Simulation summary

r²SCAN predicts that YScAlInN4 (space group Cm) (+2.4% uniaxial strain along [001]) has an energy relative to the unstrained cell of 2.700 meV/atom and a uniaxial stress, positive in tension of 3.166 GPa.